Simulation summary

interstitial-mechanism diffusion of F along the Σ5 (210)/[001] symmetric tilt grain boundary of NiAl (CsCl type)
functional: RPBE
remark: not checked against measurements
E_seg relative to the same defect in bulk NiAl (negative = bound): -1.90 eV